Computed values

r2SCAN run on SrYb2(PO4)2·2H2O [C2/m] finished: colour CIELAB (L*) = 32, colour CIELAB (a*) = 5, colour CIELAB (b*) = 1, colour CIELAB (C*) = 5
r2SCAN+rVV10 run on PbSn2As2 [R-3m] finished: colour CIELAB (L*) = 90, colour CIELAB (a*) = 0.00, colour CIELAB (b*) = 0.00, colour CIELAB (C*) = 0.00